DFT results

compound	symmetry	system	functional	remark	result
thermal ALD of Mo on Mo(321) from Mo((CH3)3CN)2(N(CH3)2)2, then O2, then H2	-	doses: 10 Pa for 2 s then 100 Pa for 10 s then 100 Pa for 10 s, with 5 s purges	a mean-field microkinetic model on optB88-vdW//rev-vdW-DF2 (worse than guessing on published processes)	this model missed its lab check; every site acts as a step edge in the model; the model has no sink for the precursor's carbon, so any that stays limits growth; no sign that the precursor is stable; saturation is unsure, as dense layers rebuild the surface	upper temperature limit of the ALD window (scanned from 50 to 400 °C) 400 °C
Si-O bond breaking by HF2⁻(aq) in SiO2 modeled as a Si(OH)3-OSiH3 cluster	-	1 M etchant, 2 more waters treated explicitly, associative channel	ωB97M-V/SMD//B3LYP-D4	this method missed its lab check	ΔE_elec of the reactant complex vs. separated reactants -54.9 kJ/mol; electronic energy of the Si–F bond-forming first transition state with respect to the separated reactants -24.1 kJ/mol; relative electronic energy of the first intermediate (adduct, separated reactants = 0) -39.4 kJ/mol; electronic energy change from the isolated reactants to transition state 2 (hydrogen transfer) -32.6 kJ/mol; electronic energy of the second reaction intermediate (adduct) measured from the reactants at infinite separation -34.7 kJ/mol; electronic energy of TS3 (Si-O bond cleavage) relative to the separated reactants -30.0 kJ/mol
polar orthorhombic (Pca21) Hf0.5Zr0.5O2 with Y on 6.25% of the cation sites and compensating vacancies on 1.56% of the O sites	-	(111) film at -1% biaxial strain, one quasi-random Hf15Zr15Y2O63 cell	HSE06 on r2SCAN+rVV10 geometries	not checked against measurements	calculated bandgap (counting any defect levels) 4.89 eV
mono-H-terminated Si(100)-(2×1) (one H bonded to each dimer atom)	-	etch step H2O2(g) → H2O (near the surface, with no covalent bond to it) + O (on the site's own Si and its neighbour Si), with the surface's Si-Si (the named bond) parted (the first reaction of H2O2 near the Si-Si dimer bond of (*O)(*Si)(*SiH)SiH; O inserted in one of its back bonds), surface unit cell of 1.18 nm²	RPBE//r2SCAN+rVV10	not checked against measurements	initial-state adsorption energy E_ads (negative values indicate binding) 0.08 eV; reaction energy relative to the separated reactants -4.88 eV
single Cl-for-O substitution in an amorphous oxide with cation composition In:Ga:Zn = 1:1:4	-	relative to half a molecule each of Cl2 and O2, electron chemical potential at the CBM, O site with original nearest neighbours Zn at 1.91, 1.92 Å and In at 2.08 Å	DFT-HSE06	a learned potential made the glass; not checked against measurements; one site in one model; includes a lasting rearrangement of the glass	E_f (q = -1) 2.11 eV
amorphous Ga2O3	-	O atom (bonded to 4 Ga; 2.29 Å from the defect) at interstitial H (charge -1; as a hydroxyl; nearest metals Ga at 2.4 Å, Ga at 2.5 Å, Ga at 2.5 Å, Ga at 2.6 Å and Ga at 2.9 Å)	HSE06 on r2SCAN geometries	such values missed their lab check; a learned potential made the glass; metals trap two of the electrons, and in HSE06 such forms are almost never as stable as charge +1	¹⁷O quadrupole coupling C_Q (eQV_zz/h) 4.53 MHz
SiO2/Si0.75Ge0.25(001) stack with the Si0.75Ge0.25 coherently strained to silicon	-	O vacancy (charge 0; 4.5 Å into the amorphous SiO2 from the interface; nearest its centre are Si at 1.3 Å, Si at 1.3 Å and O at 2.2 Å) in a stack	PBEsol on HSE06 geometries	atoms' shifts narrowly missed their lab check; one small model of the interface; the alloy is an ordered stand-in	initial-state contribution to the defect-induced Si 2p binding-energy shift of an atom 4.1 Å from the defect's center 0.03 eV; initial-state contribution to the defect-induced O 1s binding-energy shift of an atom 4.1 Å from the defect's center 0.00 eV; mean initial-state O 1s core-level shift (CLS) in binding energy due to the defect for 2 atoms at 4.2 Å from its centre -0.01 eV
rupture of the Si–N linkage of Si(NHSiH3)(NH2)2–NH2 (a molecular model of silicon nitride) on reaction with the F⁻ ion in water	-	1 M etchant, 3 more waters treated explicitly, associative channel	r2SCAN-D4/SMD//B3LYP-D4	this method missed its lab check	relative free energy of the product complex (PC) at 25 °C, with the sum of the isolated reactants set to zero -17.7 kJ/mol
isolated neutral Be–Ta atom pair	-	lowest state identified, spin-unrestricted SCF	scalar-relativistic r2SCAN	-	S² expectation value at an internuclear distance of 0.15 Å 3.75; S² expectation value at an internuclear distance of 0.2 Å 3.75; S² expectation value at an internuclear distance of 0.25 Å 3.75; S² expectation value at an internuclear distance of 0.3 Å 3.75; S² expectation value at an internuclear distance of 0.35 Å 0.75; S² expectation value at an internuclear distance of 0.4 Å 0.75
C	Fd-3m	Zn on C's site	r2SCAN with HSE06 band edges	-	E_ZPL (electron capture, initial charge 0) 3.19 eV; Franck–Condon relaxation energy on electron trapping by the 0 charge state 0.13 eV; ⟨ħω⟩ (e⁻ capture, initial q = 0) 125 meV; S (Huang–Rhys, lower bound) for e⁻ capture at q = 0 1.1; classical electron capture barrier ΔEb (initial charge 0) 17.68 eV; emission FWHM at 300 K for electron capture in charge state 0 0.31 eV
(benzene)(1,3-cyclohexadiene)ruthenium adsorbed on bare α-MoO3(010)	-	molecular adsorption, coverage 0.77 nm⁻²	RPBE-D3//r2SCAN+rVV10	not checked against measurements; the gap nearly closes, so it's sensitive to the cell and method	adsorption energy (negative if bound) -1.07 eV
amorphous InGaZnO4 of low density (4.75 g/cm³)	-	Zn atom (neighbours O at 1.96, 2.01, 2.02 and 2.03 Å; nearest metal Zn at 2.80 Å; 5.07 Å from the defect) at an O vacancy holding one H (charge 0; as H on metal; the missing O was bonded to 1 In, 1 Ga and 1 Zn; nearest metals In at 1.8 Å, Zn at 2.0 Å, Ga at 2.3 Å, In at 3.7 Å and Zn at 4.1 Å)	LAK on r2SCAN geometries	a learned potential made the glass; this form is never the stable one in HSE06	s-like net spin within the atom's PAW radius 0.002 electrons; α minus β p-electron population in the atom's PAW sphere 0.002 electrons; d-orbital spin population in the atom's PAW sphere 0.002 electrons
In-Ga-Zn oxide (amorphous, 3:1:2 metal atomic ratio)	-	O atom (bonded to 2 In and 1 Zn; 3.30 Å from the defect) at an O vacancy holding one H (charge -1; as H on metal; the missing O was bonded to 1 In, 1 Ga and 2 Zn; nearest metals Zn at 1.9 Å, Ga at 1.9 Å, Zn at 2.4 Å, In at 3.2 Å and Ga at 3.4 Å)	DFT-r2SCAN	such values missed their lab check; a learned potential made the glass; it may ionize in a larger cell; metals trap two of the electrons, and in HSE06 such forms are almost never as stable as charge +1	¹⁷O quadrupole coupling C_Q (eQV_zz/h) 4.78 MHz; asymmetry parameter of the nuclear quadrupole interaction 0.29
flat, clean (110) facet of CsCl-structured IrAl	-	primitive in-plane cell	DFT-r2SCAN	not checked against measurements	fraction of electrons reflected into a different band 0.01
amorphous form of In2O3	-	In atom (bonded to 5 O at 2.05 to 2.32 Å), pristine, quenched model 2	DFT-r2SCAN	such values missed their lab check, which had only other elements; a learned potential made the glass; the sign means little, as η is near 1	¹¹⁵In quadrupole coupling C_Q (eQV_zz/h) 313 MHz; asymmetry parameter of the nuclear quadrupole interaction 0.91
oxygen vacancy (V_O) in the vicinity of the Al2O3/GaN(0001) interface	-	4.7 Å into the amorphous Al2O3 from interface 2, the N face, (000-1), of GaN against Al2O3, total charge +1, reaction: H in the O vacancy → the vacancy + H on a nearby anion	r2SCAN + harmonic transition-state theory	one path at one site in one model; only H's modes are counted; no tunnelling; not checked against measurements	forward H/D kinetic isotope effect at 125 °C 1.4; forward H/D kinetic isotope effect at 400 °C 1.4; hydrogen-to-deuterium isotope effect on the backward reaction rate at 125 °C 3.7; hydrogen-to-deuterium isotope effect on the backward reaction rate at 400 °C 2.3
Ru	P63/mmc	slip by 1/3[-12-10] on (10-10), under 2% compressive biaxial strain in the plane	PBEsol on r2SCAN geometries	not checked against measurements	γus (normal and lateral relaxation) 1094 mJ/m²
hydroxylated m-HfO2(-111) with terminal and bridging OH coverages of 2.3 and 2.3 nm⁻²	-	Zr atom (bonded to 3 N and 5 C) of intact adsorbed ZrCp(NMe2)3, areal coverage of 0.76 per square nanometer	r2SCAN ΔSCF on r2SCAN+rVV10 geometries	its lab check passed, but had no case like this; its calibration, in a metal, may not carry over; less sure for a transition metal in a compound	Zr 3d5/2 BE (vs. E_vac of the adsorbate-free surface, one-point calibration to experiment) 186.18 eV
monoclinic P21/c Hf0.5Zr0.5O2 co-doped with Y (12.5%) and W (6.25%) on the cation sublattice	-	no applied stress, one SQS realization with cell contents Hf13Zr13Y4W2O64	DFT-PBEsol	not checked against measurements	smallest of the three pseudocubic lattice parameters 5.141 Å; intermediate pseudocubic lattice constant 5.214 Å; longest pseudocubic axis 5.295 Å
the gas-phase insertion SiBr4 + SiH2 → SiH2BrSiBr3	-	-	transition-state theory with Eckart tunneling on CCSD(T)//ωB97X-D3(BJ)	the same calculation in ωB97M-V missed its lab check on rates; overstated, as the saddle lies below the reactants; may be far slower at low pressure; its basis overbinds saddles with such heavy atoms, so the barrier is probably too low	log10 of the high-pressure-limit rate constant (cm³ molecule⁻¹ s⁻¹) at 100 °C -12.9; log10 of the high-pressure-limit rate constant (cm³ molecule⁻¹ s⁻¹) at 200 °C -13.0; log10 of the high-pressure-limit rate constant (cm³ molecule⁻¹ s⁻¹) at 300 °C -13.1; log10 of the high-pressure-limit rate constant (cm³ molecule⁻¹ s⁻¹) at 400 °C -13.1
vacuum-separated Hf0.5Zr0.5O2 (011) slab containing 8 cation planes and constructed from the non-centrosymmetric orthorhombic structure (space group Pca2_1)	-	polar axis c, Hf and Zr in alternate planes, with 1 × (3 O replaced by 2 N) on each face per 37 Å² cell	r2SCAN+rVV10	not checked against measurements	average bond length d_avg in cation layer 1 counted from the face on the positive side of the polarization 2.059 Å; average bond length d_avg in cation layer 2 counted from the face on the positive side of the polarization 2.154 Å; average bond length d_avg in cation layer 3 counted from the face on the positive side of the polarization 2.159 Å; average bond length d_avg in cation layer 4 counted from the face on the positive side of the polarization 2.142 Å; average bond length d_avg in cation layer 5 counted from the face on the positive side of the polarization 2.127 Å; average bond length d_avg in cation layer 6 counted from the face on the positive side of the polarization 2.157 Å
isolated neutral Sr–Ba atom pair	-	for the lowest state found, signed by the polarity of the barium end	scalar-relativistic r2SCAN	-	dipole moment μ at an interatomic distance of 0.8 Å 0.93 D; dipole moment μ at an interatomic distance of 0.9 Å 1.62 D; dipole moment μ at an interatomic distance of 1 Å 2.53 D; dipole moment μ at an interatomic distance of 1.1 Å 2.74 D; dipole moment μ at an interatomic distance of 1.2 Å 1.51 D; dipole moment μ at an interatomic distance of 1.3 Å -0.19 D
gaseous GaO2⁺	-	triplet, cation of: gallium dioxide	ωB97X-D3(BJ)	a ground state's spin is unsure	energy of zero-point vibrations 0.116 eV
pristine (100) surface of TiN	-	reaction [C2H2N3]* + Ru(EtCp)2 → EtCp* + [C2H2N3]Ru(EtCp)* (Ru(EtCp)2 = bis(ethylcyclopentadienyl)ruthenium) at a full inhibitor layer of 1,2,4-triazole (bound by triazole → C2H2N3* + ½ H2; 5.6 per nm²), cell footprint 1.78 nm², gas pressure set to 10 Pa	transition-state theory on optB88-vdW//r2SCAN+rVV10	not checked against measurements; from a constrained structure, not a true saddle; the final products' energy is unknown; with estimated vibrations	log₁₀ of the net reaction rate per surface site (s⁻¹) at 150 °C, side reactions ignored -94.0; log₁₀ of the net reaction rate per surface site (s⁻¹) at 250 °C, side reactions ignored -76.2; log₁₀ of the net reaction rate per surface site (s⁻¹) at 350 °C, side reactions ignored -64.0
gaseous SiCl3(OAc)⁻	-	doublet, anion of: (acetato)trichlorosilane	ωB97X-D3(BJ)	-	energy of zero-point vibrations 1.541 eV
clean amorphous Al2O3	-	surface Al atom (bonded to 3 O; 0.5 Å below the surface's top heavy atom)	r2SCAN+rVV10	one small patch, and a learned potential made the glass	smallest bond length d(Al–O) 1.67 Å; longest Al–O bond 1.76 Å
N atom transfer from adsorbed CCN to the Si-terminated Mo3Si(110) surface, leaving C2*	-	-	harmonic transition-state theory on rev-vdW-DF2	this method missed its lab check on barriers	log₁₀ of the forward rate constant kf (s⁻¹) at 200 °C 2.5; log₁₀ of the forward rate constant kf (s⁻¹) at 300 °C 4.3; log₁₀ of the forward rate constant kf (s⁻¹) at 400 °C 5.6; base-10 logarithm of the per-site reverse rate constant in s⁻¹ at 300 °C and unit coverages 3.2
bond scission in SiFN(CH3)2* giving N(CH3)2* and SiF* on C49-TiSi2(021) terminated by Si atoms (lattice constants a < c < b)	-	-	RPBE//rev-vdW-DF2	not checked against measurements	ΔEr (each adsorbed species calculated separately) -0.26 eV
hydroxylated m-ZrO2(-111), bridging OH coverage 4.5 nm⁻²	-	Mo(CO)6 adsorbed, 1.33 nm² surface unit cell	transition-state theory on HSE06-D3(BJ)//r2SCAN+rVV10	not checked against measurements	Arrhenius activation energy for molecular desorption (250 °C) 0.72 eV; log10 of the rate coefficient for molecular desorption in s⁻¹ at 150 °C 8.5; log10 of the rate coefficient for molecular desorption in s⁻¹ at 250 °C 10.1; log10 of the rate coefficient for molecular desorption in s⁻¹ at 350 °C 11.2; log10 of the rate coefficient for molecular desorption in s⁻¹ at 450 °C 12.0
a-SiO2 with an OH site density of 4.1 sites/nm²	-	reaction [CH3O3S]* + MoO2Cl2 → Cl* + [CH3O3S]MoO2Cl at a full inhibitor layer of methanesulfonic acid (bound by MeSO3H + OH* → CH3SO3* + H2O; 3.4 per nm²), less one molecule per cell,, cell footprint 1.45 nm², gas pressure set to 10 Pa	transition-state theory on HSE06-D3(BJ)//r2SCAN+rVV10	not checked against measurements; one patch of a glass that a learned potential made; the slab has a lower form; with estimated vibrations	log₁₀ of the net reaction rate per surface site (s⁻¹) at 250 °C, side reactions ignored -9.2; log₁₀ of the net reaction rate per surface site (s⁻¹) at 400 °C, side reactions ignored -7.4; log₁₀ of the net reaction rate per surface site (s⁻¹) at 550 °C, side reactions ignored -6.2
wurtzite gallium nitride	P63mc	substitutional Cu impurity at the Ga site, charge -1, spin 1/2, about Cs symmetry, nucleus: N with 3 Ga at 1.92 Å and 1 Cu at 1.96 Å, 1.96 Å from the atom with the most spin	r2SCAN on HSE06 geometries	in a test radical the isotropic part was over 25% off the all-electron value	isotropic hyperfine parameter A_iso of ¹⁴N 30.6 MHz; ¹⁴N dipolar HFCC A_dip (A∥ = A_iso + 2A_dip) 9.33 MHz
Si28B6P4O75 model of BPSG with three B and two P for every 14 Si	-	one HCl molecule, at the bottleneck of one simulation cell, centered 1.49 Å from the nearest atom of the unperturbed glass, shortest guest–host contact H···O 1.97 Å	r2SCAN on r2SCAN+rVV10 geometries	not checked against measurements; the glass is a bond-switching model; for the intact gas, which may also react with the glass; the gas reacts beyond the saddle	activation energy of permeability (peak of the lowest-barrier path across the glass, gas-phase reference) 2.07 eV; energy barrier for diffusion along the easiest path through the glass (highest point minus lowest-energy site) 2.40 eV